Simulation summary

Task: estimate the ωB97X-D3(BJ) result for gaseous InCl3(NHMe2)⁻ (doublet, anion of: trichloro(dimethylamine)indium).
Answer: shortest In-Cl distance (center to ligand) 2.498 Å, longest In-Cl distance (center to ligand) 2.551 Å, In-N distance 2.389 Å, smallest Cl-In-Cl angle 108 degrees, largest Cl-In-Cl angle 131 degrees and smallest Cl-In-N angle 80 degrees

Q: What does PBE0-D3(BJ) give for gaseous InCl2(OSiMe3)?
A: The shortest In-Cl distance (centre to ligand) is 2.294 Å, the longest In-Cl distance (centre to ligand) is 2.309 Å, the In-O distance (centre to ligand) is 1.945 Å, the intrinsic atomic orbital charge on the central In is 1.15 e and the Bader charge on the central In is 1.72 e.

Q: What does ωB97X-D3(BJ) give for gaseous InCl3⁺ (doublet, cation of: indium trichloride)?
A: The shortest In-Cl distance (center to ligand) is 2.211 Å, the longest In-Cl distance (center to ligand) is 2.354 Å, the smallest Cl-In-Cl angle is 70 degrees and the largest Cl-In-Cl angle is 145 degrees.

Q: What does ωB97X-D3(BJ) give for gaseous InCl2(dmae)⁺ (doublet, rearranged, cation of: dichloro(2-dimethylaminoethoxo)indium)?
A: The shortest In-Cl distance is 2.258 Å, the In-O distance is 2.004 Å and the In-N distance is 4.826 Å.